Computed values

Within r²SCAN+rVV10, the Fe3Al(111)/NbB2(0001) interface is found to have a work of separation of 4.34 J/m², a minimum interfacial distance of 1.85 angstrom and a work function difference (Fe3Al minus NbB2) of -2.62 eV. the Cu15Si4(110)/Ba3SnO(110) interface was studied in r²SCAN+rVV10, where its work of separation equals 1.70 J/m², its minimum interfacial distance equals 2.56 angstrom and its work function difference (Cu15Si4 minus Ba3SnO) equals 2.73 eV. Within r²SCAN+rVV10, the ThOTe(001)/BaSnO3(100) interface is found to have a work of separation of 0.50 J/m², a minimum interfacial distance of 3.14 angstrom and an interfacial dipole shift of -0.95 eV. Within r²SCAN+rVV10, Cmcm YGe(010) on Pnma SrCaGe(001) (remark: this method failed a lab check: work of separation) is found to have a work of separation of 1.21 J/m². Within r²SCAN+rVV10, P-31m InSiTe3(0001) on P63mc InN(0001)A is found to have a work of separation of 1.40 J/m² and a minimum interfacial distance of 1.69 angstrom. the GeSe(001)/cubic LaAlO3(110) interface was studied in r²SCAN+rVV10, where its work of separation equals 0.71 J/m², its minimum interfacial distance equals 1.87 angstrom and its interfacial dipole shift equals 0.18 eV. Within r²SCAN+rVV10, the Rh(111)/RbDyS2(0001) interface (remark: this method failed a lab check: work of separation) is found to have a work of separation of 0.46 J/m². Within r²SCAN+rVV10, the NdAlO3(0001)/BaSiO3(001) interface is found to have a work of separation of 1.08 J/m², a minimum interfacial distance of 2.39 angstrom and an interfacial dipole shift of 0.78 eV. Within r²SCAN+rVV10, the MoP2(010)/Cr3C(001) interface is found to have a work of separation of 4.97 J/m², a minimum interfacial distance of 2.11 angstrom and a work function difference (MoP2 minus Cr3C) of 0.45 eV. Within r²SCAN+rVV10, P4/mmm MnPt(110) on P-3m1 HfS2(0001) (remark: this method failed a lab check: work of separation) is found to have a work of separation of 1.13 J/m². Within r²SCAN+rVV10, the LaSF(001)/BaMoO4(001) interface is found to have a work of separation of 0.95 J/m², a minimum interfacial distance of 2.57 angstrom and an interfacial dipole shift of 1.16 eV. the PrMg(100)/tetragonal BaTiO3(100) interface was studied in r²SCAN+rVV10 (remark: this method failed a lab check: work of separation), where its work of separation equals 3.45 J/m². the Mo3Te4(11-20)/tetragonal YSi2(001) interface was studied in r²SCAN+rVV10, where its work of separation equals 0.93 J/m², its minimum interfacial distance equals 2.59 angstrom and its work function difference (Mo3Te4 minus YSi2) equals 0.67 eV. Within r²SCAN+rVV10, the TiN(001)/N-ended ε-Fe2N-structured Ta2N(0001) interface is found to have a work of separation of 2.03 J/m², a W_ad (capped at 2γ_metal) of 2.03 J/m² and a separation between the metal and substrate slabs of 1.96 angstrom. Within r²SCAN+rVV10, the Ta2C(0001)/MgS(100) interface (remark: this method failed a lab check: work of separation) is found to have a work of separation of 1.62 J/m². the Ba2CaWO6(110)/cubic PbTiO3(100) interface was studied in r²SCAN+rVV10, where its work of separation equals 1.49 J/m², its minimum interfacial distance equals 1.96 angstrom and its interfacial dipole shift equals -0.78 eV. Within r²SCAN+rVV10, the YP(100)/VB(010) interface is found to have a work of separation of 2.55 J/m², a minimum interfacial distance of 2.21 angstrom and a work function difference (YP minus VB) of 0.05 eV. the Co2MnSi(211)/TiGa3(101) interface was studied in r²SCAN+rVV10, where its work of separation equals 3.76 J/m², its minimum interfacial distance equals 2.26 angstrom and its work function difference (Co2MnSi minus TiGa3) equals -0.13 eV. the SnO(001)/ZnGeP2(100) interface was studied in r²SCAN+rVV10, where its work of separation equals 0.52 J/m², its minimum interfacial distance equals 2.66 angstrom and its interfacial dipole shift equals -0.46 eV. Within r²SCAN+rVV10, the B13C2(0001)/SiSe2(100) interface (remark: this method failed a lab check: work of separation) is found to have a work of separation of 1.04 J/m². Within r²SCAN+rVV10, the Cu2CdGeS4(110)/BaS(100) interface is found to have a work of separation of 0.48 J/m², a minimum interfacial distance of 2.53 angstrom and an interfacial dipole shift of 1.06 eV. the CoPt(101)/BaSe(100) interface was studied in r²SCAN+rVV10 (remark: this method failed a lab check: work of separation), where its work of separation equals 1.12 J/m². the Ti3Al(0001)/PaAs(100) interface was studied in r²SCAN+rVV10, where its work of separation equals 2.89 J/m², its minimum interfacial distance equals 2.49 angstrom and its work function difference (Ti3Al minus PaAs) equals 1.09 eV. Within r²SCAN+rVV10, the Bi(0001)/Ti-ended 211 MAX-structured Ti2GaC(0001) interface is found to have a work of separation of 1.87 J/m², a W_ad (capped at 2γ_metal) of 0.62 J/m², a Young contact angle θ_Y of 0 ° and a separation between the metal and substrate slabs of 2.43 angstrom. Within r²SCAN+rVV10, I41md NbP(103) on Pnnm CuSe2(010) is found to have a work of separation of 1.01 J/m², a minimum interfacial distance of 2.34 angstrom and a work function difference (NbP minus CuSe2) of -0.23 eV. the NiAl(110)/SiO2(0001) (quartz type) interface was studied in r²SCAN+rVV10 (remark: this method failed its lab check), where its work of separation equals 0.28 J/m², its W_ad (capped at 2γ_metal) equals 0.28 J/m² and its Young contact angle θ_Y equals 150 °. Within r²SCAN+rVV10, the TaIrTe4(001)/WSi2(001) interface is found to have a work of separation of 0.78 J/m², a minimum interfacial distance of 2.63 angstrom and a work function difference (TaIrTe4 minus WSi2) of -0.12 eV. Within r²SCAN+rVV10, the Cu2CdGeTe4(110)/SrCl2(110) interface is found to have a work of separation of 0.32 J/m², a minimum interfacial distance of 2.25 angstrom and an interfacial dipole shift of 1.17 eV. Within r²SCAN+rVV10, P41212 Ti5Si4(001) on Pmn21 Cu2MgSiSe4(110) (remark: this method failed a lab check: work of separation) is found to have a work of separation of 1.36 J/m². Within r²SCAN+rVV10, Cu(001) on In2O3(0001) (corundum structure) (remark: this method failed a lab check: a work of adhesion's change between two substrates) is found to have a work of separation of 1.46 J/m², a W_ad (capped at 2γ_metal) of 1.46 J/m² and a Young contact angle θ_Y of 106 °. Within r²SCAN+rVV10, I4/mcm CuAl2(211) on Pna21 CdP2(100) (remark: this method failed a lab check: work of separation) is found to have a work of separation of 1.14 J/m². Within r²SCAN+rVV10, the Cr5B3(112)/Fe(110) interface is found to have a work of separation of 5.52 J/m², a minimum interfacial distance of 1.95 angstrom and a work function difference (Cr5B3 minus Fe) of 0.18 eV.